{"formula": "Ir₂Hf₂Ca", "sg": "#139", "xc": "HISS", "calculated bandgap [eV]": 0.00}
{"formula": "InGaAl4P2As4", "sg": "Cm", "case": "+1% biaxial strain in the (100) plane", "xc": "LC-ωPBE", "calculated bandgap [eV]": 6.40}